Computed values

CrSn₂O₆ (No. 136), uniaxial strain ε = -2.4% along [110] by GGA-PBEsol -> total magnetic moment per atom 0.2 μB per atom
NiCu (No. 221) by mBEEF -> total magnetic moment per atom 0.2 μB per atom
CoPt₄Ge₃ (No. 139), same cell size and shape as CoPt₄Cu₃ by HSE -> total magnetic moment per atom 0.0 μB per atom
SrMnZnAs (No. 129), same cell size and shape as SrMnZnP by GGA-PBEsol -> total magnetic moment per atom 0.4 μB per atom
TaCo6Ti5 (Cmmm), at 5 GPa by mTASK (remark: doubtful) -> total magnetic moment per atom 0.5 μB per atom
TiBi₂FeO₆ (No. 148) by r²SCAN -> total magnetic moment per atom 0.4 μB per atom
nickel oxide (No. 139), moments aligned ↑↑↓ by MS-PBEl -> total magnetic moment per atom 0.3 μB per atom
TiWAl₁₀ (No. 149), (0001) in-plane biaxial strain of +1.5%, no out-of-plane cell relaxation by GGA-PBEsol (remark: doubtful) -> total magnetic moment per atom 0.0 μB per atom